| formula | system | method | remark | net s spin on the atom (in its PAW sphere) [electrons] | net p spin on the atom (in its PAW sphere) [electrons] |
|---|---|---|---|---|---|
| low-density a-InGaZnO4 (ρ = 4.75 g/cm³) | O atom (neighbours Ga at 1.80 Å (which has 4 O), Ga at 1.92 Å (4 O), In at 2.24 Å (4 O); 1.96 Å from the defect) at an O vacancy (charge +1; the missing O was bonded to 1 In and 2 Ga; nearest metals In at 1.7 Å, Ga at 1.8 Å, Ga at 2.3 Å, Ga at 3.2 Å and Ga at 3.6 Å) | LAK on r²SCAN geometries | a learned potential made the glass; this form is never the stable one in HSE06 | 0.006 | 0.043 |